Al$_{5}$Ni$_{3}$Pt$_{2}$(101) surface (space group P4/mmm, No. 123) (8.7 Å thick layer) was studied in HSE, where its mean density of states in a window of roughly ±0.2 eV centred on E$_{F}$ equals 0.304 states/eV per atom.

A neutral vacant As site ($\mathrm{Va_{As}}$) (site 1 of 6) in Al$_{4}$As$_{6}$GaIn (space group Cm, No. 8) (calculated in a cell of 36 atoms) was studied in HSE, where its theoretical largest eigenvalue gap in the neighborhood of the Fermi level equals 0.711 eV, its theoretical energy gap between occupied and unoccupied states equals 0.514 eV, its total spin magnetic moment of the cell equals 1 μ_B and its maximum atom-resolved spin moment equals 0.190 μ_B.

Within rMS-RPBEl, a neutral vacant Ni site ($\mathrm{Va_{Ni}}$) (12-fold site) in HfNi$_{6}$Si$_{4}$ (space group P$\bar{6}$m2, No. 187) (calculated in a cell of 33 atoms) (remark: doubtful: the average over energy may be far from the value at the Fermi level itself, and can even change the other way) is found to have a mean density of states in a window of roughly ±0.4 eV centred on E$_{F}$ of 0.466 states/eV per atom.

Within HSE, the (101) surface of IrNiSn4 (space group P4/mmm) (7.2 Å film) is found to have a theoretical bandgap energy of 0.00 eV.

A neutral vacant Cu site ($\mathrm{Va_{Cu}}$) (5-fold site) in As$_{4}$Ca$_{2}$Cu$_{3}$Ni (space group P$\bar{4}$m2, No. 115) (calculated in a cell of 30 atoms) was studied in PBEsol+DMFT, where its largest paramagnetic-state d-shell local moment at long times equals 0.163 μ_B and its largest instantaneous d-shell magnetic moment equals 0.993 μ_B.

Within r²SCAN, a neutral H vacancy (2-fold site) in KH3Cu2Se2O10 (space group C2/m) (36-atom cell, from the pure elements) is found to have a defect formation enthalpy ΔH$_{f}$ of 2.54 eV.

AlCu$_{2}$Pt(100) surface (space group I$\bar{4}$m2, No. 119) (7.5 Å thick layer) was studied in r²SCAN+SOC, where its mean density of states in a window of roughly ±0.2 eV centred on E$_{F}$ equals 0.362 states/eV per atom.

In$_{5}$Sc$_{4}$Ti (space group P4/mmm, No. 123) was studied in PET-OMat-S (machine-learned potential), where its VRH shear modulus G equals 35.82 GPa, its Young's modulus (Voigt–Reuss–Hill average) equals 91.47 GPa, its elastic stiffness c11 equals 102.8 GPa, its elastic stiffness c12 equals 36.95 GPa, its elastic stiffness c13 equals 59.55 GPa and its elastic stiffness c33 equals 100.8 GPa.

Within vdW-DF-cx, a Sb-on-Se substitution ($\mathrm{Sb_{Se}}$) (site 2 of 10) in a sheet of ordered Hf$_{0.6}$Zr$_{0.2}$Ti$_{0.2}$Se$_{2}$ (1 of 20 replaced) (remark: doubtful: it includes the strain energy of another functional's geometry) is found to have a ΔE$_{sub}$ of 2.47 eV.

HfLi$_{2}$Na$_{2}$O$_{4}$(001) surface (space group C2/m, No. 12) (18.4 Å thick layer) was studied in BEEF-vdW, where its VBM depth below vacuum equals 4.49 eV.

ordered LaFeSi$_{0.5}$Ge$_{1.5}$ (space group Pm, No. 6) was studied in HISS, where its theoretical bandgap energy equals 0.00 eV.

Within AM05, Ba$_{3}$Bi$_{2}$In$_{2}$Sb$_{2}$ (space group Cm, No. 8) (remark: doubtful: it includes the strain energy of another functional's geometry) is found to have an E$_{f}$ of -0.73 eV/atom.

Ge$_{3}$MoNbSi (space group Amm2, No. 38) was studied in r²SCAN, where its mean atomic volume equals 15.2 Å³ per atom.

Cd$_{2}$Hg$_{4}$S$_{3}$Se$_{3}$ (space group P1, No. 1) was studied in r²SCAN, where its theoretical density equals 6.816 g/cm3, its average nearest-neighbour interatomic distance equals 2.583 Å, its lattice parameter along the a axis equals 7.401 Å, its cell parameter along the b axis equals 7.402 Å, its unit cell dimension c equals 7.409 Å and its average distance from Se to its 4 nearest neighbors equals 2.665 Å.

Within r²SCAN+SOC, Al$_{2}$Ga$_{2}$Rh$_{3}$(0001) surface (space group R$\bar{3}$m, No. 166) (13.5 Å thick layer) is found to have a mean density of states in a window of roughly ±0.2 eV centred on E$_{F}$ of 0.473 states/eV per atom.

Within HSE12s, Sb$_{2}$TaZr$_{5}$ (space group C2/c, No. 15) is found to have a mean density of states in a window of roughly ±0.4 eV centred on E$_{F}$ of 0.663 states/eV per atom.

Mg substituting for In in InGa4AlP6 (space group C2) (1 in 4) was studied in r²SCAN, where its ΔE$_{sub}$ equals 0.36 eV.

Ge$_{3}$Mo$_{2}$Si$_{3}$Ti (space group C2, No. 5) was studied in r²SCAN-L (remark: doubtful: it includes the strain energy of another functional's geometry), where its E$_{f}$ equals -0.21 eV/atom.

Within r²SCAN, MoN$_{3}$Y (space group C2/c, No. 15) is found to have a mean atomic volume of 14.9 Å³ per atom.

Neutral Sr on the Y site ($\mathrm{Sr_{Y}}$) in CuS$_{3}$SrY (space group Cmcm, No. 63) (36-atom supercell, referenced to the pure elements) was studied in PET-MAD-S 1.6+D3(BJ) (machine-learned potential), where its defect formation enthalpy ΔH$_{f}$ equals 1.74 eV.

Mn substituting for Cr (next to 8 Cr) in V3Cr4 (space group R-3) (1 in 16) was studied in LDA (remark: doubtful: it includes the strain energy of another functional's geometry), where its ΔE$_{sub}$ equals -0.22 eV.

AgAu$_{3}$Hg$_{4}$SSe$_{3}$ (space group P1, No. 1) was studied in PET-MAD-S 1.6 (machine-learned potential), where its E$_{f}$ equals -0.16 eV/atom.

Within r²SCAN, C$_{2}$Hf$_{3}$N$_{3}$Zr$_{2}$(110) surface (space group I4mm, No. 107) (9.1 Å thick layer) is found to have an average nearest-neighbour interatomic distance of 2.199 Å, a film thickness measured between the outermost atomic centers of 7.012 Å and a minimum atomic pair distance r$_{min}$ of 2.080 Å.

Within GGA-PBEsol, a neutral Sn-on-Si antisite (next to 1 Ge and 3 Si) in Sn6GeSi3 (space group R3m) (30-atom cell, from the pure elements) (remark: doubtful: it relaxed to a cell whose proportions differ from the given one's by over 8%) is found to have a defect formation enthalpy ΔH$_{f}$ of -0.59 eV.

Within optB88-vdW, the (100) surface of Nb8Au (space group I4/mmm) (14.5 Å film) (remark: doubtful: it includes the strain energy of another functional's geometry) is found to have a γ$_{surf}$ of 2.86 J/m^2.

Within SCAN, InLa$_{4}$MgPt$_{4}$ (space group P4/m, No. 83) (remark: doubtful: it includes the strain energy of another functional's geometry) is found to have an E$_{f}$ of -1.21 eV/atom.

Within PET-OMat-S (machine-learned potential), CuRh$_{8}$(100) surface (space group I4/mmm, No. 139) (8.0 Å thick layer) is found to have a γ$_{surf}$ of 2.28 J/m^2.

Within LDA, a Sr-on-Ba substitution ($\mathrm{Sr_{Ba}}$) (next to 6 Ba, 3 Pt and 4 Si) in Ba$_{2}$PtSi (space group Amm2, No. 38) (1 of 16 replaced) is found to have a mean density of states in a window of roughly ±0.4 eV centred on E$_{F}$ of 0.601 states/eV per atom.

AuPSr(11$\bar{2}$0) surface (space group P6$_{3}$/mmc, No. 194) (4.3 Å thick layer) was studied in r²SCAN, where its CBM depth below vacuum equals 2.62 eV.

Within v2-sregTM, Zn$_{3}$Zr$_{2}$ (space group P4/mbm, No. 127) is found to have a theoretical bandgap energy of 0.00 eV.

Within HSE06@PBE, ilmenite-type O$_{3}$SnZn(0001) surface (4.7 Å thick layer) is found to have a VBM depth below vacuum of 7.96 eV.

V substituting for Cd in rock-salt CdS (space group Fm-3m) (6.25% V) was studied in r²SCAN (remark: doubtful: the moment doesn't fit the electron count, so bands are partly filled on this k-mesh), where its theoretical largest eigenvalue gap in the neighborhood of the Fermi level equals 0.690 eV and its theoretical energy gap between occupied and unoccupied states equals 0.000 eV. Measurements on undoped CdS (P63mc) find a band gap of 2.45 eV (298 K).